clean (001) surface of silicon with 2×1 periodicity, reaction Ge2H6(g) → Ge2H5* + H* (dissociative adsorption) at the two atoms of one dimer (bare Ge and bare Ge), 2.36 nm² surface cell by r2SCAN+rVV10 (remark: this method missed its lab check on barriers; a barrierless path may exist) → Ea from the adsorbed state 0.56 eV, transition-state energy relative to the separated reactants -0.15 eV, reverse barrier 1.99 eV, overall reaction barrier, maximum energy rise from any state to a subsequent state 0.56 eV
orthorhombic dinickel silicide (Pnma), free-standing wire, 0.48 nm across and running along [001],, 12-atom Ni8Si4 repeat unit by DFT (r2SCAN) (remark: not checked against measurements; magnetic here, unlike the bulk, perhaps spuriously) → per-atom excess energy E_exc vs. bulk (0 K) 1.309 eV per atom, excess energy normalized by the nominal surface area at 0 K 2.37 J/m^2